Calculated properties

We ran DFT-PBE on a neutral Sb-site vacancy (site 1 of 2) in Ga3AsSb2 (space group No. 156) (pure-element reservoirs, 24-atom supercell) and found that its formation enthalpy is 2.45 eV. We ran DFT-PBEsol on a neutral As-site vacancy (site 2 of 2) in Al7P3As2Sb2 (space group No. 160) (pure-element reservoirs, 56-atom supercell) (remark: doubtful) and found that its formation enthalpy is 3.45 eV. When a neutral Se-on-Te antisite (site 1 of 2) in Ge4SSeTe2 (space group Pm) (under -1.5% of biaxial strain in the (010) plane (on the ordered crystal's own axes), 32-atom cell, from the pure elements) is calculated with DFT-r2SCAN (remark: doubtful: it includes the strain energy of another functional's geometry), the formation enthalpy is -0.55 eV. We ran DFT-PBEsol on a neutral native As interstitial in ordered GaAs0.5Sb0.5 (space group No. 156) (pure-element reservoirs, 36-atom supercell) and found that its formation enthalpy is 2.01 eV. We ran DFT-PBE on a neutral N-site vacancy (site 4 of 8) in ordered Si0.5Ge2.5N4 (space group No. 6) (pure-element reservoirs, 28-atom supercell) (remark: doubtful: it includes the strain energy of another functional's geometry) and found that its formation enthalpy is 2.18 eV. We ran DFT (LDA) on a neutral Te-on-Sb antisite defect (site 2 of 2) in a sheet of GeSb2Te4 (pure-element reservoirs, 28-atom supercell) (remark: doubtful: it includes the strain energy of another functional's geometry) and found that its formation enthalpy is 0.93 eV. When a neutral P-site vacancy in Al2NP (space group No. 160) (pure-element reservoirs, 28-atom supercell) is calculated with MACE-MPA-0 (machine-learned potential), the formation enthalpy is 1.68 eV. When a neutral Al-on-As antisite defect (site 1 of 2) in Al4InP3As2 (space group No. 8) (pure-element reservoirs, 30-atom supercell) is calculated with MACE-MPA-0 (machine-learned potential), the formation enthalpy is 2.64 eV. We ran DFT-r2SCAN on a neutral Te-site vacancy (site 1 of 6) in Zn5CdTe6 (space group No. 1) (pure-element reservoirs, 24-atom supercell) and found that its formation enthalpy is 3.35 eV. When a neutral W-on-Mo antisite defect in ordered W0.5Mo0.5N (space group No. 187) (pure-element reservoirs, 36-atom supercell) is calculated with DFT-r2SCAN, the formation enthalpy is 0.59 eV. We ran PET-OMat-S (machine-learned potential) on a neutral Ni-on-Zr antisite defect in AuBe5-type Ni5Zr (24-atom cell, Zr-rich growth conditions) and found that its formation enthalpy is 4.07 eV. When a neutral Nb-site vacancy in W3Nb (space group No. 123) (32-atom cell, Nb-rich growth conditions) is calculated with DFT-r2SCAN, the formation enthalpy is 4.98 eV. When a neutral S-on-Mo antisite defect in MoTiS3Se (space group No. 156) (pure-element reservoirs, 24-atom supercell) is calculated with PBE+D3(BJ), the formation enthalpy is 5.41 eV. We ran DFT-PBEsol on a neutral Al vacancy (site 1 of 2) in TiNbRu4Al2 (space group P4/mmm) (32-atom cell, from the pure elements) and found that its formation enthalpy is 5.23 eV. When a neutral Mg-site vacancy in B1 MgO (32-atom cell, O-rich growth conditions) is calculated with DFT-PBEsol, the formation enthalpy is 2.96 eV. When a neutral Na-site vacancy in NaSi2 (space group No. 213) (24-atom cell, Na-rich growth conditions) is calculated with DFT-PBEsol, the formation enthalpy is 1.85 eV. We ran PBE+D3(BJ) on a neutral In-on-Ga antisite defect (site 2 of 3) in ordered In0.25Ga0.75Te (space group No. 156) (pure-element reservoirs, 32-atom supercell) and found that its formation enthalpy is 0.14 eV. When a neutral Ir-site vacancy in IrLaSi3 (space group No. 107) (pure-element reservoirs, 25-atom supercell) is calculated with DFT-PBE, the formation enthalpy is 3.64 eV. We ran DFT-r2SCAN on a neutral Cd-site vacancy in Cr2CdSe4 spinel (pure-element reservoirs, 28-atom supercell) and found that its formation enthalpy is 2.45 eV. We ran DFT-PBE on a neutral O vacancy (4-fold site) in ZrNbO4 (space group P-4m2) (24-atom cell, from the pure elements) (remark: doubtful: it includes the strain energy of another functional's geometry) and found that its formation enthalpy is 4.26 eV. We ran DFT-PBEsol on a neutral native B interstitial in GaAl2BNP3 (space group No. 38) (pure-element reservoirs, 32-atom supercell) and found that its formation enthalpy is 2.28 eV. When a neutral Ag-site vacancy in AgCuBr2 (space group No. 115) (pure-element reservoirs, 32-atom supercell) is calculated with r2SCAN+D3(BJ)-ATM, the formation enthalpy is -0.20 eV. We ran PBE+D3(BJ) on neutral Li at an interstitial site in Si2CGe (space group No. 156) (pure-element reservoirs, 32-atom supercell) (remark: doubtful: it includes the strain energy of another functional's geometry) and found that its formation enthalpy is 0.82 eV. We ran DFT-PBE on a neutral Ge-site vacancy in ordered Si0.5Ge0.5 (space group No. 156) (36-atom cell, Si-rich growth conditions) (remark: doubtful) and found that its formation enthalpy is 3.18 eV. When a neutral Ba-site vacancy in ZrBaO3 (space group No. 140) (pure-element reservoirs, 30-atom supercell) is calculated with SevenNet-0 (machine-learned potential), the formation enthalpy is 8.13 eV. We ran DFT (LDA) on a neutral O interstitial in rock-salt GaN (space group Fm-3m) (32-atom cell, Ga-rich) (remark: doubtful: it includes the strain energy of another functional's geometry) and found that its formation enthalpy is -0.47 eV. When neutral H at an interstitial site in cubic AlF3 (32-atom cell, Al-rich growth conditions) is calculated with DFT-PBEsol, the formation enthalpy is 2.49 eV. We ran PBE+D3(BJ) on a neutral Te-site vacancy (site 2 of 3) in Mo4S4SeTe3 (space group No. 156) (pure-element reservoirs, 36-atom supercell) and found that its formation enthalpy is 1.85 eV. Experimentally, Ag (Fm-3m) has a vacancy formation energy of 1.04 eV (quenched-in resistivity). When a neutral Ag vacancy in Ag (space group Fm-3m) (27-atom cell, from the pure elements) is calculated with EAM (force field), the formation enthalpy is 0.97 eV. We ran SevenNet-0 (machine-learned potential) on a neutral Ta-on-Li antisite defect (site 1 of 2) in NbTaLi2O6 (space group No. 146) (pure-element reservoirs, 40-atom supercell) and found that its formation enthalpy is 1.89 eV. We ran PET-OMat-S (machine-learned potential) on a neutral Pb-on-Te antisite defect in rock-salt PbTe (32-atom cell, Pb-rich growth conditions) and found that its formation enthalpy is 1.21 eV. We ran DFT-PBEsol on a neutral Si-site vacancy in stishovite (SiO2) (space group No. 136) (24-atom cell, O-rich growth conditions) (remark: doubtful: it includes the strain energy of another functional's geometry) and found that its formation enthalpy is 5.66 eV.